DFT results

Task: estimate the DFT (LDA) result for VNbO4 (space group Pmma, orthorhombic) (-1.5% uniaxial deformation along [010]).
Answer: net moment 0.3 μB/atom